Within strained cells' levels (r2SCAN, without spin-orbit coupling), Ge4Se3S (R3m) (temperature: 600, bands: hse06, carriers: holes, doping: 19) is found to have a hole deformation potential of 5.0 eV. Ga2Te5 (I4/m) (temperature: 600, bands: hse06, carriers: holes, doping: 19) was studied in strained cells' levels (r2SCAN, without spin-orbit coupling), where its hole deformation potential equals 1.8 eV. Within strained cells' levels (r2SCAN, without spin-orbit coupling), Ba2AuBi (Fm-3m) (temperature: 300, bands: hse06, carriers: holes, doping: 19) is found to have a hole deformation potential of 0.3 eV. Within strained cells' levels (r2SCAN, without spin-orbit coupling), BaCeAs2 (Fd-3m) (temperature: 600, bands: hse06, carriers: holes, doping: 19) is found to have a hole deformation potential of 1.6 eV. Within strained cells' levels (r2SCAN, without spin-orbit coupling), Pt4Ge3Sb2Te3 (R3) (temperature: 300, bands: hse06, carriers: holes, doping: 19) is found to have a hole deformation potential of 2.3 eV. Se2S (C2) (temperature: 600, bands: hse06, carriers: holes, doping: 19) was studied in strained cells' levels (r2SCAN, without spin-orbit coupling), where its hole deformation potential equals 1.3 eV. Within strained cells' levels (r2SCAN, without spin-orbit coupling), MgHgSi2As4 (I-4) is found to have a hole deformation potential of 1.3 eV. AgAuAs2Te2 (C2) was studied in strained cells' levels (r2SCAN, without spin-orbit coupling), where its hole deformation potential equals 2.7 eV. InGaN2 (I-42d) (temperature: 300, bands: hse06, carriers: holes, doping: 19) was studied in strained cells' levels (r2SCAN, without spin-orbit coupling), where its hole deformation potential equals 1.5 eV. BaLaThCu3Bi4 (Cc) (temperature: 300, bands: hse06, carriers: holes, doping: 19) was studied in strained cells' levels (r2SCAN, without spin-orbit coupling), where its hole deformation potential equals 1.0 eV. Within strained cells' levels (r2SCAN, without spin-orbit coupling), LiLuSn (F-43m) (temperature: 300, bands: hse06, carriers: holes, doping: 19) is found to have a hole deformation potential of 2.5 eV. YRhTe (F-43m) (temperature: 600, bands: hse06, carriers: holes, doping: 19) was studied in strained cells' levels (r2SCAN, without spin-orbit coupling), where its hole deformation potential equals 1.3 eV.